PrCu2Sn2 in P4/nmm by DFT-r2SCAN => nearest-neighbour bond length d(Cu–Sn) 2.53 angstrom, nearest-neighbour bond length d(Pr–Cu) 3.37 angstrom
Cu5Si2Te7 in C2 by r²SCAN+rVV10 => nearest-neighbour bond length d(Cu–Te) 2.53 angstrom, nearest-neighbour bond length d(Si–Te) 2.54 angstrom
Au(SeO3)Br in P-1 by r²SCAN+rVV10 => nearest-neighbour bond length d(Se–O) 1.71 angstrom, nearest-neighbour bond length d(Au–O) 1.99 angstrom, nearest-neighbour bond length d(Au–Br) 2.40 angstrom
Mg3ZrAu2 in Pmc21 by DFT-r2SCAN => nearest-neighbour bond length d(Mg–Au) 2.72 angstrom, nearest-neighbour bond length d(Zr–Au) 2.91 angstrom
FeCoPt2 in Cmmm by DFT-r2SCAN => nearest-neighbour bond length d(Co–Pt) 2.67 angstrom, nearest-neighbour bond length d(Fe–Pt) 2.67 angstrom
BaAg2AsTe4 in I222 by r²SCAN+rVV10 => nearest-neighbour bond length d(As–Te) 2.69 angstrom, nearest-neighbour bond length d(Ag–Te) 2.73 angstrom, nearest-neighbour bond length d(Ba–Te) 3.57 angstrom
C7H8N2O4 in P-1 by r²SCAN+rVV10 => nearest-neighbour bond length d(H–N) 1.03 angstrom, nearest-neighbour bond length d(H–O) 1.04 angstrom, nearest-neighbour bond length d(C–H) 1.08 angstrom, nearest-neighbour bond length d(C–O) 1.23 angstrom
FeSbS in Pbca by DFT-r2SCAN => nearest-neighbour bond length d(Fe–S) 2.18 angstrom, nearest-neighbour bond length d(Sb–S) 2.56 angstrom
Sr2CuZnO2Se2 in P3m1 by DFT-r2SCAN => nearest-neighbour bond length d(Cu–O) 1.89 angstrom, nearest-neighbour bond length d(Zn–O) 1.89 angstrom, nearest-neighbour bond length d(Sr–O) 2.40 angstrom, nearest-neighbour bond length d(Cu–Se) 2.44 angstrom, nearest-neighbour bond length d(Zn–Se) 2.49 angstrom
NaNiPS4 in I4/mcm by DFT-r2SCAN => nearest-neighbour bond length d(P–S) 2.05 angstrom, nearest-neighbour bond length d(Ni–S) 2.21 angstrom, nearest-neighbour bond length d(Na–S) 3.11 angstrom
MgMnGa4Se8 in C2 by r²SCAN+rVV10 => nearest-neighbour bond length d(Ga–Se) 2.41 angstrom, nearest-neighbour bond length d(Mn–Se) 2.54 angstrom, nearest-neighbour bond length d(Mg–Se) 2.57 angstrom
Ti4Nb2In2C in I4/mmm by DFT-r2SCAN => nearest-neighbour bond length d(Nb–C) 2.15 angstrom, nearest-neighbour bond length d(Ti–C) 2.16 angstrom, nearest-neighbour bond length d(Ti–In) 2.93 angstrom